Compound  Symmetry  System  Method  mid-gap defect formation energy in the most favourable chemical-potential limit [eV]
W2As3S4  P312  H_i  the study of a defect (r²SCAN+rVV10, against HSE06's band edges)  1.75
BaNb8O14  Pbam  H_i  the study of a defect (r²SCAN, against HSE06's band edges)  -0.26
boron monoselenide (BSe)  R-3m  H_i  the study of a defect (r²SCAN+rVV10, against HSE06's band edges)  2.73
CuAu-I ordered InGaAs2  P-4m2  Se on As's site  the study of a defect (r²SCAN+rVV10, against HSE06's band edges)  0.09